DFT results

compound & symmetry & case & functional & remark & result \\
\hline
non-crystalline In-Ga oxide of metal composition In:Ga = 3:1 & - & In atom (bonded to 5 O; 2.86 Å from the defect) at interstitial H (charge +1; as a hydroxyl; nearest metals In at 2.6 Å, Ga at 2.6 Å, Ga at 2.7 Å, In at 2.9 Å and In at 2.9 Å) & r²SCAN & such values missed their lab check, which had only other elements; a learned potential made the glass & quadrupole coupling C_Q of ¹¹⁵In 149 MHz; field-gradient asymmetry η 0.61 \\
low quartz (SiO2) & - & C-Sn pair (C_O–Sn_Si), lowest-energy configuration for each charge state & DD-r2SCAN & the spin is unsure; not checked against measurements & lowest principal value of the elastic dipole (positive if it expands the crystal) (charge 0) 0.8 eV; middle principal value of the elastic dipole (positive if it expands the crystal) (charge 0) 4.6 eV; highest principal value of the elastic dipole (positive if it expands the crystal) (charge 0) 10.5 eV \\
rutile SnO2 & P42/mnm & Pd on Sn's site, charge -1, spin 1/2, about C2h symmetry, nucleus: Sn with 6 O at 2.00 to 2.08 Å, 3.19 Å from the atom with the most spin, mean of 2 alike & PBEsol on HSE06 geometries & the isotropic part lacks core polarization & isotropic ¹¹⁹Sn hyperfine coupling a 58.1 MHz; axial ¹¹⁹Sn hyperfine coupling b (A∥ = a + 2b) -7.38 MHz \\
surface reaction AlH(CH3)I* → AlHI* + CH3* on η2 CuAl(001) (Al/Cu termination, b < c < a setting) & - & - & rev-vdW-DF2 & - & Al-C distance in the transition state (breaking bond) 3.33 Å; magnitude of the transition state's imaginary frequency (rigid slab) 32 cm-1; net Bader charge on the adsorbate in the transition state -1.36 e; zero-point correction to the forward barrier -0.01 eV \\
monoclinic ZrO2 & P21/c, no. 14 & C replacing O (C_O), 3-fold Zr-coordinated O site, mean distance 2.09 Å, total magnetic moment 2 μB for q = +2 and 1 μB for q = +1, metastable configuration for q = +2 & HSE06 & one charge is never the lowest (negative U); such barriers missed their lab check, and real ones can be far lower & classical capture barrier from the configuration-coordinate curves (electron capture at charge +2) 0.75 eV; Marcus capture barrier (electron capture at charge +2) 0.61 eV \\
In2O3 (space group Ia-3) with 4.17% of the O atoms replaced by I (1.9×10²¹ cm⁻³) & - & neutral dopants in a periodic supercell, undoped r2SCAN lattice parameters, without SOC & TASK on r2SCAN geometries & not checked against measurements & number of free electrons per dopant 1 \\
the reactant complex of the gas-phase oxidative addition IrCp + NH3 → IrH(NH2)Cp & - & triplet & PBE0-D3(BJ)//ωB97X-D3(BJ) & not checked against measurements; strong spin-orbit coupling is left out & enthalpy at 298 K relative to the separated reactants -162.3 kJ/mol \\
out-diffusion of N toward the Al-terminated γ-TiAl(110) surface & - & indices of the four-atom cell, the most weakly bound atom of an adsorbed layer of 4.4 N atoms/nm² (3 per cell), with the others left on the surface, from its most stable site up to 2.15 Å deep to that on the surface & RPBE + harmonic transition-state theory on rescaled rev-vdW-DF2 geometries and vibrations & not checked against measurements; the shallow and deep sites lie at nearly one depth & log10 of the rate constant in s⁻¹ (200 °C) -4.7; log10 of the rate constant in s⁻¹ (300 °C) -1.5; log10 of the rate constant in s⁻¹ (400 °C) 0.6 \\